DFT results

vdW-DF-cx run on WNi₃ (space group P6₃/mmc, no. 194) finished: calculated band gap = 0.00 eV
AM05 run on Sr2AgGa (space group P4/mmm), (110) surface, 10.8 Å film finished: calculated band gap = 0.00 eV
DFT-PBEsol run on LaIn6 (space group P4/nbm), (100) surface, 9.8 Å film finished: calculated band gap = 0.00 eV
HISS run on Ti₂ZrMoTe₈ (space group P2/m, no. 10), 2D sheet, 1-layer slab (remark: not the ground state) finished: calculated band gap = 0.00 eV
BEEF-vdW run on (110) Pt₄NiAg surface (space group P4/mmm, no. 123), 7.8 Å thick film finished: calculated band gap = 0.00 eV
DFT-PBEsol run on (100) D022-TiNi₃ surface, 7.1 Å thick film finished: calculated band gap = 0.00 eV
DFT-PBEsol run on Co2NiAl3 (space group P3m1), (11-20) surface, 6.7 Å film finished: calculated band gap = 0.00 eV
DFT-HSE06 run on (001) HfPd₂Au₆ surface (space group C2/m, no. 12), 12.3 Å thick film finished: calculated band gap = 0.00 eV